Simulation summary

We ran r²SCAN+rVV10 on Fm-3m NbN(100) on Fm-3m MgO(100), fit 2 and found that its shortest film–substrate distance is 2.13 angstrom and its interface dipole potential is 1.50 eV.
We ran r²SCAN+rVV10 with HSE06 band edges on a CoAl (110) (Pm-3m)/KSmS2 (10-14) (R-3m) Schottky contact (remark: this method failed a lab check: a barrier's change between two metals on one substrate; 4f levels left out) and found that its barrier height ΦBn is 0.378 eV and its barrier height ΦBp is 2.71 eV.
We ran r²SCAN+rVV10 on I4/mcm Zr2Ni(101) on P-3m1 PtS2(0001) (remark: this method failed a lab check: work of separation) and found that its interfacial work of separation is 3.38 J/m².
We ran dielectric-dependent PBE0 on an amorphous Sc2Si2O7/4H-SiC gate stack (remark: a learned potential made the glass) and found that its theoretical electronic band gap of the insulating layer is 7.46 eV.
When Pb(111) on YOF(0001) (rhombohedral oxyfluoride structure) is calculated with r²SCAN+rVV10, the metal–substrate distance is 3.11 angstrom.
When bilayer InTeI is calculated with r²SCAN+rVV10 (remark: this method failed a lab check: normal stiffness), the normal interface stiffness (Knn) is 27.7 GPa/nm.
We ran r²SCAN+rVV10 on P-6m2 NbN(10-10) on I-42d CdSnP2(100) (remark: this method failed a lab check: work of separation) and found that its interfacial work of separation is 1.03 J/m².
We ran r²SCAN+rVV10 on TiAlN2 (001) (P4/mmm) [rock salt (100)] on a Sr2NI (0001) (R-3m) substrate (remark: this method failed a lab check: work of separation) and found that its interfacial work of separation is 0.504 J/m².
We ran r²SCAN+rVV10 with HSE06 band edges on P63/mmc GaSe(0001) on I41/amd ScVO4(101) and found that its VBM of GaSe relative to ScVO4 is 1.71 eV and its CBM of GaSe relative to ScVO4 is -0.634 eV.
When Cc Cu2SiSe3(010) on P4/nmm BiOI(001) is calculated with r²SCAN+rVV10 with HSE06 band edges, the VBM of Cu2SiSe3 relative to BiOI is 1.36 eV and the CBM of Cu2SiSe3 relative to BiOI is 0.763 eV.
We ran r²SCAN+rVV10 on As2Se3 (010) (P2_1/c) on a HfO2 (10-1) (P2_1/c) substrate, lattice match 2 and found that its interfacial work of separation is 0.416 J/m², its shortest film–substrate distance is 2.49 angstrom and its interface dipole potential is -0.265 eV.
We ran r²SCAN+rVV10 on Ir4Si5 (001) (P2_1/m) on a CsN3 (112) (I4/mcm) substrate and found that its shortest film–substrate distance is 1.77 angstrom and its interface dipole potential is 2.45 eV.
We ran r²SCAN+rVV10 on Ca(OH)2/MoSi2N4 bilayer and found that its binding energy per unit area is 14.2 meV/Å², its d_int is 2.30 angstrom and its interface dipole energy is 0.0125 eV.
We ran r²SCAN+rVV10 on Al (111) (Fm-3m) on a RuGa2 (111) (Fddd) substrate, lattice match 3 (remark: this method failed a lab check: work of separation) and found that its interfacial work of separation is 2.07 J/m².
When a film of GeSe (100) (Pnma) on CdTe (110) (F-43m) is calculated with r²SCAN+rVV10 with HSE06 band edges, the VBM of GeSe relative to CdTe is 0.667 eV and the CBM of GeSe relative to CdTe is 0.708 eV.
We ran r²SCAN+rVV10 on Li (100) (Im-3m) on an YB4 (001) (P4/mbm) substrate and found that its interfacial work of separation is 3.06 J/m², its shortest film–substrate distance is 2.19 angstrom and its contact potential across the interface is -1.65 eV.
When Na (110) (Im-3m) on a VH2 (110) (Fm-3m) substrate, lattice match 4 is calculated with r²SCAN+rVV10, the interfacial work of separation is 1.04 J/m², the shortest film–substrate distance is 2.25 angstrom and the contact potential across the interface is -1.02 eV.
When a film of CuBr (110) (F-43m) on Ge (110) (Fd-3m) is calculated with r²SCAN+rVV10 with HSE06 band edges, the VBM of CuBr relative to Ge is -1.18 eV and the CBM of CuBr relative to Ge is 0.337 eV. When the interface of Ge with CuBr is measured, the valence band offset is 0.7 eV (Ge's edge is the higher, photoemission) and the conduction band offset is 1.6 eV (in size, photoemission).
We ran r²SCAN+rVV10 on CaI2/PtSe2 bilayer and found that its binding energy per unit area is 10.2 meV/Å², its d_int is 3.68 angstrom and its interface dipole energy is -0.118 eV.
When a Pt (110) (Fm-3m)/RuAs2 (010) (Pnnm) Schottky contact, lattice match 2 is calculated with r²SCAN+rVV10 with HSE06 band edges (remark: this method failed a lab check: a barrier's change between two metals on one substrate), the barrier height ΦBn is 0.0678 eV and the barrier height ΦBp is 0.930 eV.
We ran r²SCAN+rVV10 on Au (111)/baddeleyite-structured ZrO2 (001) (remark: this method failed a lab check: a work of adhesion's change between two substrates) and found that its contact angle θ is 109 °.
We ran r²SCAN+rVV10 on Fm-3m ScS(100) on Fm-3m LuS(100) and found that its interfacial work of separation is 1.75 J/m², its shortest film–substrate distance is 2.62 angstrom and its contact potential across the interface is 0.320 eV.
When BaI2 (001) (Pnma) on a MoTe2 (0001) (P6_3/mmc) substrate is calculated with r²SCAN+rVV10, the interfacial work of separation is 0.253 J/m², the shortest film–substrate distance is 3.70 angstrom and the interface dipole potential is 0.220 eV.
When InAlAs2 (110) covered by VSi2 is calculated with r²SCAN with HSE06 band edges (remark: this method failed a lab check: a barrier's change between two contacts on one III–V crystal; this method failed a lab check: a barrier's change between two nitrides or other such compounds on Si or Ge), the barrier height ΦBn is 0.534 eV and the barrier height ΦBp is 0.826 eV.
We ran r²SCAN+rVV10 on Cu3NbSe4 (110) (P-43m) on a CuInSe2 (110) (I-42d) substrate and found that its interfacial work of separation is 0.643 J/m², its shortest film–substrate distance is 2.32 angstrom and its interface dipole potential is -0.152 eV.
We ran r²SCAN+rVV10 with HSE06 band edges on Pa-3 FeS2(100) on F-43m GaAs(100) and found that its VBM of FeS2 relative to GaAs is -1.33 eV and its CBM of FeS2 relative to GaAs is -0.401 eV.
We ran r²SCAN+rVV10 on Rh (111)/MoN (10−11) and found that its interfacial work of separation is 3.86 J/m², its metal–substrate work of adhesion Wa (not exceeding 2σ_metal) is 3.86 J/m², its contact angle θ is 63.5 ° and its metal–substrate distance is 1.91 angstrom.
We ran r²SCAN+rVV10 on RuAl (110) (Pm-3m) on a MoO3 (100) (Pnma) substrate (remark: this method failed a lab check: work of separation) and found that its interfacial work of separation is 1.39 J/m².
When Ba6BiP3 (P21/m) is calculated with DFT-HSE06, the smallest vertical energy difference, up to 5 eV, between the electron band and the next band near the conduction band edge in HSE06 is 0.01 eV.
When GaP (110) (F-43m) on a RbAgO (110) (I4/mmm) substrate, lattice match 2 is calculated with r²SCAN+rVV10, the interfacial work of separation is 0.354 J/m², the shortest film–substrate distance is 2.89 angstrom and the interface dipole potential is 1.62 eV.
When TaN (100) (Fm-3m) on a Zr2N2S (0001) (P6_3/mmc) substrate, lattice match 2 is calculated with r²SCAN+rVV10, the shortest film–substrate distance is 1.99 angstrom and the interface dipole potential is -1.25 eV.
When F-43m TiNiSn(110) on F-43m InP(110) is calculated with r²SCAN+rVV10 with HSE06 band edges, the VBM of TiNiSn relative to InP is 0.811 eV and the CBM of TiNiSn relative to InP is 0.0240 eV.